DFT results

r2SCAN predicts that a neutral missing Al atom (next to 4 As) in Ga2Al2PAs3 (Amm2) (32-atom cell, from the pure elements) has an E_f of 4.29 eV.
PBEsol predicts that a neutral missing Fe atom in Ti2FeCoSb2 (I-42d) (24-atom cell, from the pure elements) has an E_f of 0.47 eV.